Simulation summary

With r²SCAN, we obtain for the Al_Y–Al_Y pair in C-type yttrium(III) oxide (0 charge state, on two yttrium sites, one coordinated by 6 O at 2.25 to 2.33 Å and the other by 6 O at 2.28 Å) (remark: such values missed their lab check) a defect-induced change in the 1s binding energy of one oxygen atom 1.5 Å from the center of the defect (initial-state model, relative to the perfect crystal) of -0.57 eV, a defect-induced change in the 1s binding energy of one oxygen atom 1.7 Å from the center of the defect (initial-state model, relative to the perfect crystal) of -0.46 eV, a defect-induced change in the 1s binding energy of one oxygen atom 2.5 Å from the center of the defect (initial-state model, relative to the perfect crystal) of -0.05 eV, a defect-induced change in the 1s binding energy of one oxygen atom 2.7 Å from the center of the defect (initial-state model, relative to the perfect crystal) of 0.16 eV, an O 1s binding energy shift from the defect-free crystal in the initial-state approximation, for one atom 2.8 Å from the defect centre (lower value of 2 site types at this distance) of -0.13 eV and an O 1s BE shift vs. defect-free bulk in the initial-state approximation (single atom 2.8 Å from the defect centre, higher-valued of 2 environments at this distance) of 0.10 eV. With r²SCAN, we obtain for the Zn_Al–Cu_i pair in sapphire (aluminium oxide) (charge state 0) (remark: such values missed their lab check) an initial-state chemical shift of the O 1s binding energy with respect to the defect-free host, averaged over 3 atoms located 1.7 Å from the center of the defect of -0.25 eV, an initial-state chemical shift of the O 1s binding energy with respect to the defect-free host, averaged over 3 atoms located 2.3 Å from the center of the defect of 0.30 eV, an initial-state chemical shift of the O 1s binding energy with respect to the defect-free host, averaged over 3 atoms located 3.4 Å from the center of the defect of -0.19 eV and an initial-state chemical shift of the O 1s binding energy with respect to the defect-free host, averaged over 3 atoms located 4.1 Å from the center of the defect of 0.42 eV. With r²SCAN, we obtain for the Hf_La–V_La pair in hexagonal lanthanum(III) oxide [P-3m1, no. 164] (-2 charge state, on the oxygen site with 4 lanthanum neighbors between 2.37 and 2.45 Å) (remark: such values missed their lab check) a defect-induced change in the 1s binding energy of one oxygen atom 1.2 Å from the center of the defect (initial-state model, relative to the perfect crystal) of -0.30 eV, a defect-induced change in the 1s binding energy of one oxygen atom 2.2 Å from the center of the defect (initial-state model, relative to the perfect crystal) of 0.00 eV, a defect-induced change in the 1s binding energy of one oxygen atom 2.3 Å from the center of the defect (initial-state model, relative to the perfect crystal) of -0.46 eV, a defect-induced change in the 1s binding energy of one oxygen atom 2.9 Å from the center of the defect (initial-state model, relative to the perfect crystal) of -0.04 eV, a defect-induced change in the 1s binding energy of one oxygen atom 3.1 Å from the center of the defect (initial-state model, relative to the perfect crystal) of -0.12 eV and an O 1s binding energy shift from the defect-free crystal in the initial-state approximation, for one atom 3.5 Å from the defect centre (lower value of 2 site types at this distance) of -0.50 eV. Calculations on the N_O–Sr_Zr pair in monoclinic zirconium oxide (+3 charge state, on the oxygen site with 3 zirconium neighbors between 2.05 and 2.16 Å) with r²SCAN (remark: such values missed their lab check) yield a defect-induced change in the 1s binding energy of one oxygen atom 1.6 Å from the center of the defect (initial-state model, relative to the perfect crystal) of 4.46 eV, a defect-induced change in the 1s binding energy of one oxygen atom 1.7 Å from the center of the defect (initial-state model, relative to the perfect crystal) of 4.50 eV, an initial-state O 1s core-level shift (CLS, binding-energy scale) from the perfect lattice for one atom in the shell 2.9 Å from the defect center, ranked 3rd of the shell's 3 site classes by decreasing value of 0.14 eV, an initial-state ΔE_B(O 1s) w.r.t. perfect crystal (one atom at r = 2.9 Å from defect center, 2nd highest value of 3 site types at this r) of 0.22 eV, an initial-state ΔE_B(O 1s), defective minus perfect crystal, for a single atom 2.9 Å from the defect centre (highest signed value of 3 site types there) of 0.95 eV and a defect-induced change in the 1s binding energy of one oxygen atom 3.0 Å from the center of the defect (initial-state model, relative to the perfect crystal) of 0.78 eV. Calculations on the Be_Ga–Cl_O pair in beta-gallia [C2/m, no. 12] (+2 charge state, on the oxygen site coordinated by 3 Ga at 1.84 to 1.94 Å and the gallium site coordinated by 4 O at 1.84 to 1.87 Å) with r²SCAN (remark: such values missed their lab check; the ground state's spin is unsure) yield a defect-induced change in the 1s binding energy of one oxygen atom 3.8 Å from the center of the defect (initial-state model, relative to the perfect crystal) of 0.49 eV, a defect-induced change in the 1s binding energy of one oxygen atom 3.9 Å from the center of the defect (initial-state model, relative to the perfect crystal) of 0.45 eV, an initial-state O 1s core-level binding energy shift relative to the defect-free crystal for an atom 4.0 Å from the defect center (4th highest value among 4 inequivalent site types at that distance) of 0.43 eV, an initial-state O 1s core-level shift (CLS, binding-energy scale) from the perfect lattice for one atom in the shell 4.0 Å from the defect center, ranked 3rd of the shell's 4 site classes by decreasing value of 0.91 eV, an initial-state ΔE_B(O 1s) w.r.t. perfect crystal (one atom at r = 4.0 Å from defect center, 2nd highest value of 4 site types at this r) of 1.05 eV and an initial-state ΔE_B(O 1s), defective minus perfect crystal, for a single atom 4.0 Å from the defect centre (highest signed value of 4 site types there) of 1.14 eV. With r²SCAN, we obtain for the Sc_Hf–Y_Hf pair in monoclinic hafnium dioxide [P21/c, no. 14] (charge state 0) (remark: such values missed their lab check) a defect-induced change in the 1s binding energy of one oxygen atom 4.7 Å from the center of the defect (initial-state model, relative to the perfect crystal) of 0.26 eV. With r²SCAN, we obtain for the Zr_In–F_i pair in bixbyite indium sesquioxide (0 charge state, on the indium site with 6 oxygen neighbors between 2.13 and 2.23 Å) (remark: such values missed their lab check) an O 1s BE shift vs. defect-free bulk in the initial-state approximation (single atom 3.2 Å from the defect centre, higher-valued of 2 environments at this distance) of 0.02 eV, an O 1s binding energy shift from the defect-free crystal in the initial-state approximation, for one atom 3.4 Å from the defect centre (lower value of 2 site types at this distance) of -0.45 eV, an O 1s BE shift vs. defect-free bulk in the initial-state approximation (single atom 3.4 Å from the defect centre, higher-valued of 2 environments at this distance) of -0.08 eV, an initial-state chemical shift of the O 1s binding energy with respect to the defect-free host, averaged over 2 atoms located 3.6 Å from the center of the defect of 0.10 eV and a defect-induced change in the 1s binding energy of one oxygen atom 5.8 Å from the center of the defect (initial-state model, relative to the perfect crystal) of -0.15 eV. Calculations on the Sc_Hf–W_Hf pair in ordered Hf0.5Zr0.5O2 [Pc, no. 7] (polar orthorhombic, layer-by-layer Hf/Zr ordering on (001), defect charge +1) with r²SCAN (remark: such values missed their lab check) yield a defect-induced change in the 1s binding energy of one oxygen atom 2.9 Å from the center of the defect (initial-state model, relative to the perfect crystal) of 0.01 eV, a defect-induced change in the 1s binding energy of one oxygen atom 3.0 Å from the center of the defect (initial-state model, relative to the perfect crystal) of 0.00 eV, a defect-induced change in the 1s binding energy of one oxygen atom 3.1 Å from the center of the defect (initial-state model, relative to the perfect crystal) of 0.71 eV, a defect-induced change in the 1s binding energy of one oxygen atom 3.7 Å from the center of the defect (initial-state model, relative to the perfect crystal) of 1.01 eV, a defect-induced change in the 1s binding energy of one oxygen atom 3.8 Å from the center of the defect (initial-state model, relative to the perfect crystal) of -0.04 eV and an O 1s binding energy shift from the defect-free crystal in the initial-state approximation, for one atom 3.9 Å from the defect centre (lower value of 2 site types at this distance) of 0.09 eV.